First-principles data

With phonons alone in PBEsol, at 300 K, we obtain for NaPd$_{2}$ (space group Fd$\bar{3}$m) an electron mean free path at 300 K of 13.8 nm. With phonons alone in PBEsol, at 300 K, we obtain for NaHf3N4 (space group R-3m) an electron mean free path at 300 K of 2.4 nm. Calculations on NiCuZn (space group Pmm2) with phonons alone in PBEsol, at 300 K yield an electron mean free path at 300 K of 23.4 nm. Calculations on Pd$_{2}$HgZn (space group P4/mmm) with phonons alone in PBEsol, at 300 K yield an electron mean free path at 300 K of 30.1 nm. Calculations on CuBe$_{2}$AlB$_{2}$ (space group P$\bar{4}$m2) with phonons alone in PBEsol, at 300 K yield an electron mean free path at 300 K of 12.6 nm. With phonons alone in PBEsol, at 300 K, we obtain for YCo$_{2}$Ge$_{2}$ (space group I4/mmm) an electron mean free path at 300 K of 8.9 nm. With phonons alone in PBEsol, at 300 K, we obtain for HfMoTc$_{2}$ (space group Fm$\bar{3}$m) an electron mean free path at 300 K of 21.9 nm. Calculations on Cu2Sb (space group I4/mmm) with phonons alone in PBEsol, at 300 K yield an electron mean free path at 300 K of 9.0 nm. Calculations on Pd$_{4}$PtInP (space group P4/mmm) with phonons alone in PBEsol, at 300 K yield an electron mean free path at 300 K of 25.1 nm. Calculations on HfVSi (space group P4/nmm) with phonons alone in PBEsol, at 300 K yield an electron mean free path at 300 K of 9.8 nm. Calculations on Zr$_{2}$CN (space group P4/mmm) with phonons alone in PBEsol, at 300 K yield an electron mean free path at 300 K of 9.3 nm. With phonons alone in PBEsol, at 300 K, we obtain for KAuZn$_{2}$ (space group R$\bar{3}$m) an electron mean free path at 300 K of 10.4 nm. With phonons alone in PBEsol, at 300 K, we obtain for CaMgGa$_{3}$ (space group I$\bar{4}$m2) an electron mean free path at 300 K of 13.2 nm. Calculations on LaNiC2 (space group Cc) with phonons alone in r2SCAN, at 300 K yield an electron mean free path at 300 K of 2.7 nm. With phonons alone in PBEsol, at 300 K, we obtain for Au$_{3}$Cd (space group Pm$\bar{3}$m) an electron mean free path at 300 K of 15.9 nm. Calculations on Ni$_{3}$InSnS$_{2}$ (space group R$\bar{3}$m) with phonons alone in PBEsol, at 300 K yield an electron mean free path at 300 K of 6.3 nm. With phonons alone in PBEsol, at 300 K, we obtain for Ti$_{2}$InC (space group P6$_{3}$/mmc) an electron mean free path at 300 K of 18.9 nm. Calculations on cubic Laves phase NaAu$_{2}$ with phonons alone in PBEsol, at 300 K yield an electron mean free path at 300 K of 18.7 nm. Calculations on hexagonal VB$_{2}$ with phonons alone in PBEsol, at 300 K yield an electron mean free path at 300 K of 10.0 nm. Calculations on ZrBe5 (space group P6/mmm) with phonons alone in PBEsol, at 300 K yield an electron mean free path at 300 K of 9.4 nm. Calculations on NiAs-type PtBi (space group P6$_{3}$/mmc) with phonons alone in PBEsol, at 300 K yield an electron mean free path at 300 K of 9.3 nm. With phonons alone in PBEsol, at 300 K, we obtain for LiPt$_{2}$Cu (space group Pmm2) an electron mean free path at 300 K of 17.8 nm. Calculations on La$_{2}$ThIn (space group P4/mmm) with phonons alone in r2SCAN, at 300 K yield an electron mean free path at 300 K of 1.4 nm. With phonons alone in PBEsol, at 300 K, we obtain for Sr$_{2}$PtH$_{4}$ (space group I4/mmm) an electron mean free path at 300 K of 9.4 nm. With phonons alone in PBEsol, at 300 K, we obtain for RuIr (space group P$\bar{6}$m2) an electron mean free path at 300 K of 7.0 nm. With phonons alone in r2SCAN, at 300 K, we obtain for YNi (space group Cmcm) an electron mean free path at 300 K of 5.3 nm. Calculations on CsTi$_{2}$Bi$_{2}$H (space group P4/mmm) with phonons alone in PBEsol, at 300 K yield an electron mean free path at 300 K of 8.0 nm. With phonons alone in PBEsol, at 300 K, we obtain for LiMgSi (space group F$\bar{4}$3m) an electron mean free path at 300 K of 7.0 nm. With phonons alone in PBEsol, at 300 K, we obtain for LuGaAl2 (space group P4/mmm) an electron mean free path at 300 K of 13.5 nm. Calculations on L12 LuGa$_{3}$ with phonons alone in PBEsol, at 300 K yield an electron mean free path at 300 K of 8.7 nm. Calculations on ScRhH$_{3}$ (space group Cmcm) with phonons alone in PBEsol, at 300 K yield an electron mean free path at 300 K of 24.5 nm. With phonons alone in PBEsol, at 300 K, we obtain for CsSc$_{3}$Bi$_{2}$Te$_{2}$ (space group R$\bar{3}$m) an electron mean free path at 300 K of 14.0 nm.